Formula	Symmetry	Case	Functional	Remark	Result
Si dangling bond with mixed Ge/O/Si backbonding near the interface of a HfO2/SiO2 stack on Si0.5Ge0.5(001) pseudomorphic to Si	-	0.4 Å into the Si0.5Ge0.5 from interface 4, the lower (001) face of Si0.5Ge0.5 against SiO2, total charge 0, reaction: Si-H + H′2 → Si-H′ + HH′	RPBE	one path at one site in one model; the products have a lower arrangement; the same calculation in HSE06 missed its lab check	FS energy vs. lone neutral passivated center and H2(g) 0.80 eV
an extra Pt atom in amorphous Ta4N5	-	relaxed from the largest voids, mean over sites	r2SCAN	this method missed its lab check; a learned potential made the glass; other atoms move most in some hops; an estimate, as the glass settled further at some sites; some hops end in hardly any well; single hops understate the barrier to diffusion	solution energy at the saddle point of the lowest-barrier hop, relative to bulk Pt 1.97 eV
gaseous Ru(CO)(PMe3)	-	name: carbonyl(trimethylphosphine)ruthenium	CCSD(T)//ωB97X-D3(BJ)	not checked against measurements; a ground state's spin is unsure	vertical ionisation energy (VIE) 6.29 eV; ionization energy (adiabatic) 6.12 eV; EA_vert 0.41 eV
Sc,Cl-codoped t-ZrO2 (P42/nmc) with 6.25% Sc on the cation sublattice and 3.12% Cl on the anion sublattice	-	zero stress, one Zr30Sc2O62Cl2 special quasirandom structure (SQS)	HSE06	not checked against measurements; the tetragonal cell is distorted, and is tetragonal only on average	calculated E_g (counting any defect levels) 5.26 eV
clean (110) face of GaP	-	neutral Ge atom on Ga's site, in-plane supercell area 1.25 nm²	RPBE//r2SCAN+rVV10	r2SCAN+rVV10 missed its lab check	energy change on moving the atom from the sixth layer to the top layer -0.89 eV; segregation energy from the 6th to the 2nd atomic layer, negative if favorable -0.34 eV; ΔE_seg from layer 6 to layer 3, negative when the atom prefers layer 3 -0.28 eV; layer-6-to-layer-4 segregation energy, negative values favour segregation -0.14 eV
monoclinic zirconia	-	diffusion of interstitial S, path: the lowest for long-range travel within one plane, charge +2	r2SCAN	a rival form or path lies close; it may have changed its form; not checked against measurements	migration energy at -2% biaxial strain in the (001) plane 2.439 eV
Ga2O3 in the amorphous state	-	Ga atom (bonded to 4 O; to 5 O without the defect; 2.10 Å from the defect) at an O vacancy (charge +2; the missing O was bonded to 3 Ga; nearest metals Ga at 1.6 Å, Ga at 2.0 Å, Ga at 2.1 Å, Ga at 3.6 Å and Ga at 3.6 Å)	r2SCAN	such values missed their lab check; a learned potential made the glass; includes a lasting rearrangement of the glass	quadrupole interaction constant C_Q of the ⁷¹Ga nucleus 13.2 MHz; quadrupole asymmetry parameter η 0.66
wurtzite gallium nitride	P63mc, #186	defect pair of Mn incorporated on the Ga sublattice and the N self-interstitial, charge +1, spin 2, about Cs symmetry, nucleus: Mn with 5 N at 1.83 to 2.03 Å, part of the defect and with the most spin	PBEsol on HSE06 geometries	not checked against measurements; a state with opposed spins is lower; not HSE06's ground state	nuclear quadrupole coupling constant of ⁵⁵Mn 37.1 MHz
Be solute atom at the [1-10]-axis Σ3 symmetric tilt CSL boundary on the (111) plane of bcc Mo	-	area per solute atom of 0.69 nm²	r2SCAN	only its sign was checked against measurements	ΔW_sep per solute atom (Rice-Wang), solute at the most stable site of either fracture surface, negative for embrittlement 0.37 eV; areal change in separation energy caused by the solute, for the most favorable site on either fracture surface 0.09 J m-2
hydroxylated m-HfO2(-111) with 2.3 terminal and 2.3 bridging OH groups per nm²	-	band of the umbrella of CH3 bonded to In (2 modes per cell) at the reacting site after the step O-H* + InMe3 → O-InMe2* + CH4, 1.3 nm² per periodic cell	r2SCAN+rVV10	such values missed their lab check in r2SCAN+rVV10; noisy force constants; the product may have lower forms	harmonic frequency ω of the band's lowest-frequency mode 1175 cm-1; upper end of the band's harmonic frequency range 1188 cm-1
non-crystalline SiO2 with free OH, rearranged, then with added HF at an areal density of 0.7 nm⁻²	-	recoil ejection of SiF(OH) from the surface, T = 0 K, supercell area 1.45 nm², one trajectory following a 18.65 eV outward normal recoil of the whole SiF(OH) species, with its Si atom 1.39 Å deeper than the topmost atom and 2 Si–O bonds to the surface	r2SCAN molecular dynamics	a learned potential made the glass	potential energy gained by the system at time 7.19 fs 2.15 eV; potential energy gained by the system at time 15.5 fs 5.53 eV; potential energy gained by the system at time 23.93 fs 8.26 eV; potential energy gained by the system at time 36.54 fs 11.27 eV; potential energy gained by the system at time 61.71 fs 12.20 eV; potential energy gained by the system at time 103.71 fs 14.11 eV
hafnium carbide (HfC)	Fm-3m, #225	diffusion of interstitial Au	PBEsol on r2SCAN geometries	not checked against measurements	activation energy for migration in three dimensions 3.11 eV; solution energy at the highest saddle point, relative to bulk Au 11.09 eV; energy of the true interstitial relative to the lowest-energy configuration, in which it occupies a host site 2.37 eV; direct interstitial hopping barrier (no intermediate substitutional configuration) 0.74 eV
amorphous InGaZnO_x (In/Ga/Zn molar ratio 1/2/1)	-	O atom (bonded to 1 In and 2 Ga; to 1 In, 2 Ga and 1 Zn without the defect; 2.56 Å from the defect) at an O vacancy holding one H (charge -1; as H on metal; the missing O was bonded to 2 In, 1 Ga and 1 Zn; nearest metals Zn at 1.9 Å, In at 2.3 Å, In at 2.3 Å, Ga at 2.5 Å and In at 3.4 Å)	LAK on r2SCAN geometries	such values missed their lab check; a learned potential made the glass; it may ionize in a larger cell; metals trap two of the electrons, and in HSE06 such forms are almost never as stable as charge +1	¹⁷O quadrupole coupling constant (C_Q) 4.70 MHz
AlH2(EtCp) adsorbed on Al/Ru-terminated RuAl(110)	-	-	optB88-vdW//rev-vdW-DF2	the same calculation in rev-vdW-DF2 missed its lab check on binding energies; an adsorbate's ring lies on the surface, and has nearly left its metal	harmonic Gibbs free energy of adsorption at 10 Pa and 200 °C -2.70 eV; harmonic Gibbs free energy of adsorption at 10 Pa and 300 °C -2.38 eV; harmonic Gibbs free energy of adsorption at 10 Pa and 400 °C -2.07 eV
gas-phase reaction Ir(hfac)(CO) + CH3OH → IrH(CH3O)(hfac)(CO)	-	hfac: hexafluoroacetylacetonate	transition-state theory with Eckart tunneling on ωB97M-V//ωB97X-D3(BJ)	this method missed its lab check on rates; overstated, as the saddle lies below the reactants; may be far slower at low pressure	common logarithm of the limiting high-pressure reaction probability per collision at 100 °C -0.1; common logarithm of the limiting high-pressure reaction probability per collision at 200 °C -0.6; common logarithm of the limiting high-pressure reaction probability per collision at 300 °C -1.4; common logarithm of the limiting high-pressure reaction probability per collision at 400 °C -2.0
hafnon (hafnium silicate)	-	defect pair of F incorporated on the O sublattice and antisite Si on the Hf sublattice, charge +2, spin 1/2, about C1 symmetry, nucleus: F with 1 Si at 1.64 Å and 1 Hf at 2.47 Å, part of the defect, 2.82 Å from the atom with the most spin	r2SCAN on HSE06 geometries	in a test radical the isotropic part was over 25% off the all-electron value	Fermi contact hyperfine constant for ¹⁹F -10.2 MHz; ¹⁹F axial hyperfine parameter (A∥ − a_iso)/2 2.06 MHz